Computed values

Within ωB97M-V//ωB97X-D3(BJ), gaseous IrHCl2 (name: dichlorohydridoiridium) is found to have a change in the cation's energy on relaxing from the neutral's geometry of -0.04 eV and a change in the anion's energy on relaxing from the neutral's geometry of -0.16 eV. gaseous Si(nPr)(OMe)2 (name: dimethoxo(propyl)silicon) was studied in ωB97M-V//ωB97X-D3(BJ), where its change in the cation's energy on relaxing from the neutral's geometry equals -1.43 eV and its change in the anion's energy on relaxing from the neutral's geometry equals -0.77 eV. gaseous MoCl3(OtBu) (name: (tert-butoxo)trichloromolybdenum) was studied in ωB97M-V//ωB97X-D3(BJ), where its change in the cation's energy on relaxing from the neutral's geometry equals -0.46 eV and its change in the anion's energy on relaxing from the neutral's geometry equals -0.94 eV. Within ωB97M-V//ωB97X-D3(BJ), gaseous RuCl2 (name: ruthenium dichloride) is found to have a change in the cation's energy on relaxing from the neutral's geometry of -0.39 eV and a change in the anion's energy on relaxing from the neutral's geometry of -0.08 eV. gaseous MoF3(NH2) (name: amidotrifluoromolybdenum) was studied in ωB97M-V//ωB97X-D3(BJ), where its change in the cation's energy on relaxing from the neutral's geometry equals -0.63 eV and its change in the anion's energy on relaxing from the neutral's geometry equals -0.95 eV. gaseous TeH(SiMe3) (name: hydrido(trimethylsilyl)tellurium) was studied in ωB97M-V//ωB97X-D3(BJ), where its change in the cation's energy on relaxing from the neutral's geometry equals -0.23 eV. gaseous RhBr(CO)2 (name: bromodicarbonylrhodium) was studied in ωB97M-V//ωB97X-D3(BJ), where its change in the cation's energy on relaxing from the neutral's geometry equals -0.35 eV and its change in the anion's energy on relaxing from the neutral's geometry equals -0.44 eV. gaseous c-C3H6 (name: cyclopropane) was studied in ωB97M-V//ωB97X-D3(BJ), where its change in the cation's energy on relaxing from the neutral's geometry equals -1.06 eV. Within ωB97M-V//ωB97X-D3(BJ), gaseous SiF2(NCO) (name: difluoro(isocyanato)silicon) is found to have a change in the cation's energy on relaxing from the neutral's geometry of -1.54 eV and a change in the anion's energy on relaxing from the neutral's geometry of -0.90 eV. gaseous V(OMe)4 (name: tetramethoxovanadium) was studied in ωB97M-V//ωB97X-D3(BJ), where its change in the cation's energy on relaxing from the neutral's geometry equals -0.75 eV and its change in the anion's energy on relaxing from the neutral's geometry equals -0.82 eV. Within ωB97M-V//ωB97X-D3(BJ), gaseous W(OH) (name: hydroxotungsten) (remark: a ground state's spin is unsure) is found to have a change in the cation's energy on relaxing from the neutral's geometry of -0.05 eV and a change in the anion's energy on relaxing from the neutral's geometry of -0.14 eV. gaseous SiH3(OMe) (name: methoxysilane) was studied in ωB97M-V//ωB97X-D3(BJ), where its change in the cation's energy on relaxing from the neutral's geometry equals -0.46 eV. gaseous CF (name: carbon monofluoride) was studied in ωB97M-V//ωB97X-D3(BJ), where its change in the cation's energy on relaxing from the neutral's geometry equals -0.47 eV and its change in the anion's energy on relaxing from the neutral's geometry equals -0.29 eV. gaseous Mo(CO)2(NH3) (name: amminedicarbonylmolybdenum) was studied in ωB97M-V//ωB97X-D3(BJ) (remark: a ground state's spin is unsure), where its change in the cation's energy on relaxing from the neutral's geometry equals -0.45 eV and its change in the anion's energy on relaxing from the neutral's geometry equals -0.04 eV. Within ωB97M-V//ωB97X-D3(BJ), gaseous IrBr(CO)3 (name: bromotricarbonyliridium) is found to have a change in the cation's energy on relaxing from the neutral's geometry of -0.32 eV and a change in the anion's energy on relaxing from the neutral's geometry of -0.19 eV. gaseous c-C4H8 (name: cyclobutane) was studied in ωB97M-V//ωB97X-D3(BJ), where its change in the cation's energy on relaxing from the neutral's geometry equals -1.13 eV.